Simulation summary

1. HfMo2Ti2S5Se5 (Cm): r2SCAN+rVV10 density 5.334 g cm⁻³, mean nearest-neighbour distance 2.473 Å, a-axis lattice constant 13.67 Å, b-axis length 3.451 Å, c-axis lattice parameter 13.48 Å, conventional-cell β 90.06 deg
2. SrBiAs (Cmcm), (001) surface, 6.5 Å film: HSE12 work function 3.82 eV
3. Al$_{6}$Co$_{5}$ (C2/m, #12), Cd on the Al site (12-fold site), 1 in 18: DFT-PBEsol N(E) within ~0.4 eV of E$_{F}$ 0.491 states/eV per atom
4. Bi$_{2}$InTi$_{5}$ (C2/c, #15), neutral In-on-Bi antisite defect, 32-atom cell: DFT (LDA) N(E) within ~0.4 eV of E$_{F}$ 1.109 states/eV per atom
5. CuNi (R$\bar{3}$m, #166), (10$\bar{1}$1) face, 8.5 Å film: DFT-HSE06 (remark: doubtful: it includes the strain energy of another functional's geometry) surface formation energy 1.28 J/m^2
6. Al$_{8}$GaIn$_{3}$As$_{12}$ (Cm, #8): PET-OMAD-S (machine-learned potential) atomic volume 24.1 Å^3/atom
7. Sc2TiNbGe2 (P-4m2): PET-OMAD-S (machine-learned potential) atomic volume 18.2 Å^3/atom
8. PdRhSc$_{2}$ (P4/mmm, #123): DFT-HSE06 calculated electronic band gap 0.00 eV
9. ordered Ge$_{0.1875}$Si$_{0.8125}$ (P1, #1), neutral Si vacancy (site 2 of 7), 32-atom cell, Si-rich: WC (remark: doubtful: it includes the strain energy of another functional's geometry) ΔE$_{f}$ 3.01 eV
10. Nb$_{3}$S$_{4}$ (P6$_{3}$/m, #176), O on the S site (6-fold site), 1 in 16: DFT-r2SCAN N(E) within ~0.4 eV of E$_{F}$ 0.422 states/eV per atom
11. CrSeBr (P3m1, #156): HSEsol calculated electronic band gap 1.70 eV
12. Ti$_{3}$W$_{2}$Hf$_{3}$Si$_{8}$ (Pm, #6), Ni on the Si site (site 8 of 8), 1 in 16: PET-OMat-S (machine-learned potential) substitution energy 0.30 eV
13. Ga$_{3}$NbTi$_{4}$ (I4/mmm, #139): DFT-PBEsol N(E) within ~0.4 eV of E$_{F}$ 0.589 states/eV per atom
14. Y$_{2}$CaAs$_{2}$ (P4/mbm, #127), (100) face, 3.9 Å film: DFT-HSE06 (remark: doubtful: this k-mesh is coarse for a metal) work function 3.20 eV
15. GaCuMn (P$\bar{6}$m2, #187), (11$\bar{2}$0) face, 8.1 Å film: PBEsol+DMFT maximum dynamically screened moment of a d shell in the paramagnetic state 3.529 Bohr magnetons, largest instantaneous d-electron local moment 3.673 Bohr magnetons
16. orthorhombic Ti2MoWAg6Al6 (Fmmm): PET-OMAD-S (machine-learned potential) bulk modulus B 128 GPa
17. ordered WSe$_{0.5}$Te$_{1.5}$ (P$\bar{3}$m1, #164), neutral H interstitial, 48-atom cell: r2SCAN+rVV10 maximum host-atom displacement 0.085 Å
18. Zn$_{5}$Cd$_{2}$S$_{5}$Se$_{2}$ (R3m, #160), neutral Zn vacancy (site 1 of 5), 42-atom cell: r2SCAN+D3(BJ)-ATM (remark: doubtful: the moment doesn't fit the electron count, so bands are partly filled on this k-mesh) net magnetic moment of the simulation cell (spin only) 0.985 Bohr magnetons, largest local spin magnetic moment μ$_{spin}$ 0.142 Bohr magnetons
19. Na$_{5}$HClF$_{3}$ (Cm, #8): DFT-HSE06 calculated electronic band gap 5.31 eV
20. Pd5AgP (P4/mmm), Pt substituting for Ag, 1 in 4: rMS-RPBEl (remark: doubtful: it includes the strain energy of another functional's geometry) substitution energy -0.04 eV
21. TaSn$_{2}$TiSe$_{6}$S$_{2}$ (Pm, #6): r2SCAN+D3(BJ) N(E) within ~0.4 eV of E$_{F}$ 0.221 states/eV per atom, TiSn$_{2}$TaS$_{8}$–TiSn$_{2}$TaSe$_{8}$ mixing energy (P2/m endmembers as reference) -6.040 meV per atom
22. NpO$_{2}$ (Fm$\bar{3}$m, #225), (110) face, 9.4 Å film: DFT-PBEsol mean nearest-neighbour distance 2.238 Å, distance between the top and bottom atomic planes of the slab 7.458 Å, minimum interatomic distance 2.188 Å
23. (100)-oriented CeRh2Ge2 surface (No. 139), 6.2 Å film: LDA+SOC work function 4.20 eV
24. Y3Cu3Sb4 (I-43d), P substituting for Sb, 1 in 16: DFT-r2SCAN a-axis lattice constant 9.530 Å, mean dopant–neighbour distance over the 3 closest atoms 2.454 Å, volume change per atom -1.165 %
25. NiCoHf$_{2}$Si$_{2}$ (R3m, #160), Sb on the Si site (next to 3 Co and 1 Ni), 1 in 8: SevenNet-l3i5 (machine-learned potential) substitution energy 0.53 eV
26. chalcopyrite SnZnAs$_{2}$: DFT-r2SCAN isotropic shear modulus μ (Hill approximation) 36.33 GPa, Hill-averaged Young's modulus 91.39 GPa, single-crystal elastic constant C11 94.52 GPa, single-crystal elastic constant C12 47.07 GPa, single-crystal elastic constant C13 46.54 GPa, single-crystal elastic constant C33 96.73 GPa [expt.: Young's modulus 97.7 GPa]
27. AlZnLa$_{3}$S$_{7}$ (P6$_{3}$, #173), Ca on the La site, 1 in 12: vdW-DF-cx (remark: doubtful: it includes the strain energy of another functional's geometry) substitution energy 2.11 eV
28. ordered GaP$_{0.5}$As$_{0.5}$ (P2$_{1}$/m, #11), (010) face, 9.8 Å film: MS-B86bl IP 4.95 eV
29. HgCd$_{2}$SeTe$_{2}$ (Cm, #8), neutral Cd vacancy (next to 2 Se and 2 Te), 36-atom cell, from the pure elements: DFT-HSE06 (remark: doubtful: it includes the strain energy of another functional's geometry) ΔE$_{f}$ 3.51 eV
30. InPt$_{9}$Ti$_{2}$ (P4/mmm, #123), W on the Ti site, 1 in 4: DFT-r2SCAN N(E) within ~0.4 eV of E$_{F}$ 0.483 states/eV per atom
31. Zn$_{3}$Pd$_{2}$Ti (P4mm, #99): DFT-r2SCAN N(E) within ~0.2 eV of E$_{F}$ 0.444 states/eV per atom, spin polarization near E$_{F}$ -0.40 %, largest local spin magnetic moment μ$_{spin}$ 0.527 Bohr magnetons
32. Pd$_{6}$Ca$_{2}$Sb$_{3}$ (P$\bar{6}$2m, #189): PET-OMat-S (machine-learned potential) atomic volume 21.4 Å^3/atom